formula  symmetry  case  functional  remark  enthalpy of formation [eV per atom]  expt.
tantalum heminitride  I4₁/amd, #141  -  PW91  doubtful: it includes the strain energy of another functional's geometry  -0.97  Ta2N (phase not stated): formation enthalpy -65.2 kcal/mol (298 K)
MgSe₂Sn  Pmn2₁, #31  -  PET-OMat-S (machine-learned potential)  doubtful: the cell's symmetry or starting geometry may have kept it from a lower structure  -0.73  -
CS₈Si₂Sn  P3m1, #156  -  SevenNet-l3i5 (machine-learned potential)  -  0.15  -
YTe2I2  -  sheet  SevenNet-l3i5+D3(BJ) (machine-learned potential)  -  -1.00  -
GaInTe₂  I222, #23  -  RPBE  -  -0.32  -
EuH2  P42/mnm  -  PBEsol  -  -0.42  -
HgZnGaBi2  P2/m  -  LDA  -  0.19  -
10H-zinc(II) sulfide  P6₃mc, #186  P63mc before relaxation  PET-OMat-S (machine-learned potential)  -  -0.82  ZnS (phase not stated): formation enthalpy -206 kJ/mol (298 K)
GaO₃Y  P3m1, #156  -  RPBE  doubtful: it relaxed to a cell whose proportions differ from the given one's by over 8%  -2.37  -
CoCrO₄Tl  Imma, #74  -  PBE+U  -  -1.62  -
CMg₂Na₂S  P4mm, #99  -  AM05  -  -0.15  -
Co₇Ge₆Hf₄  Im-3m, #229  -  SevenNet-0 (machine-learned potential)  -  -0.62  -
zirconium oxide  P4₂/nmc, #137  -  PBEsol  -  -3.69  ZrO2 (α, monoclinic, P21/c): formation enthalpy -263.04 kcal/mol (single crystal, 298.15 K)
TaWRu2  Pmmm  -  PET-OMat-S (machine-learned potential)  -  -0.06  -
Al₂GaP₃  Cm, #8  -  PBE  -  -0.55  -
HfN₃Zr₂  P-3m1, #164  -  PBE  -  -1.97  -